When F on C's site in 4H-SiC (P63mc) (4H polytype, hexagonal (h) C site, charge -1, F relaxed off the site, no free-carrier scattering, 1e20 defects/cm³) is calculated with PBEsol (partly with r2SCAN force constants) + T-matrix and Boltzmann transport (remark: the same calculation in r2SCAN missed its lab check on dopants that give free carriers; the defect's scattering is probably a little low; from a small supercell, whose images affect the defect strongly), the mean phonon-defect scattering rate τ⁻¹ at 2 THz from the force-constant perturbation V$_{K}$ alone is 0.97 ns⁻¹, the mean phonon-defect scattering rate τ⁻¹ at 3 THz from the force-constant perturbation V$_{K}$ alone is 6.5 ns⁻¹, the mean phonon-defect scattering rate τ⁻¹ at 4 THz from the force-constant perturbation V$_{K}$ alone is 37 ns⁻¹, the mean phonon-defect scattering rate τ⁻¹ at 6 THz from the force-constant perturbation V$_{K}$ alone is 230 ns⁻¹, the mean phonon-defect scattering rate τ⁻¹ at 8 THz from the force-constant perturbation V$_{K}$ alone is 170 ns⁻¹ and the mean phonon-defect scattering rate τ⁻¹ at 12 THz from the force-constant perturbation V$_{K}$ alone is 120 ns⁻¹.